formula, space group, theory, remark, mixing enthalpy with respect to F-43m CdTe and F-43m CdSe [meV atom⁻¹]
ordered CdTe0.75Se0.25, #215, PBEsol0, doubtful: it includes the strain energy of another functional's geometry, 11.04